DFT results

MgO2Zn (Ama2, no. 40)
functional: DFT-PBE
unit-cell parameter a: 6.572 Å
lattice parameter b: 7.902 Å
lattice constant c: 7.904 Å
density: 3.938 g/cm³
mean NN distance: 1.969 Å
shortest interatomic distance: 1.966 Å